- Cu2I3 [Cc], (010) surface, 6.1 Å film: DFT-PBEsol surface energy 0.2 J/m2
- U2BiN2 [I4/mmm], (101) surface, 11.0 Å film: DFT-r2SCAN surface energy 1.1 J/m2